DFT results

| crystal | space group | case | theory | result |
|---|---|---|---|---|
| RuCuAl4 | R-3m | (11-20) surface, 8.1 Å film | GGA-PBE | E_vac − E_F 4.2 eV |
| Sr2Au2PBi | No. 38 | - | GGA-PBEsol | unit-cell edge length a 8.507 Å; length of lattice vector b 4.597 Å; cell length c 7.982 Å; theoretical density 8.608 g cm⁻³; average nearest-neighbor distance 2.865 Å; mean separation ⟨d⟩ between phosphorus and its 3 closest neighbors 2.658 Å |
| Mg2SnS3 | No. 71 | - | GGA-PBEsol | hole effective mass (harmonic mean over directions) 0.225 mₑ; G_H 37.93 GPa; Young's modulus (Voigt–Reuss–Hill average) 96.32 GPa; VRH Poisson's ratio 0.270; polycrystalline P-wave velocity 5.720 km s⁻¹ |
| FeCu4Al5 | No. 12 | (010)-oriented surface, 8.0 Å thin film | GGA-PBEsol | magnetic moment per atom 0.2 μB/atom |